Crystal; System; Theory; Remark; ω_harm (intensity-weighted mean) [cm-1]
TMS-functionalized SiO₂(101) (α-cristobalite, 2.4 OTMS and 2.4 OH per nm²); "band of the rock of CH3 bonded to Si (mixed with the motion of the slab's own bonds; 4 modes per cell) at the reacting site before the step O-H* + SiMe3(NMe2) → O-SiMe3* + HNMe2, 1.6 nm² supercell"; DFT-PBEsol; "such values missed their lab check in r2SCAN+rVV10; one of several forms of this termination; less sure, as it couples to atoms that were held"; 761